Compound	Method	Remark	Result
single Hf dopant replacing a host atom 2.1 Å under the Cu(111) surface	r²SCAN+rVV10 on rescaled rev-vdW-DF2 geometries	the same calculation in rev-vdW-DF2 missed its lab check on pure metals	substitution energy (Hf taken from solid Hf, Cu returned to solid Cu) 0.35 eV; segregation energy (from the like site 4.1 Å deep, negative if this site is favored) -0.11 eV
Al-terminated RuAl(100) slab with one Br atom substituted for Al in its uppermost atomic plane	rev-vdW-DF2	this method missed its lab check on pure metals; metastable, as the impurity lies over 1 eV lower away from the site	substitution energy (Br taken from gaseous HBr minus ½ H2, Al returned to solid Al) 1.76 eV; segregation energy (from the like site 5.8 Å deep, negative if this site is favored) -2.56 eV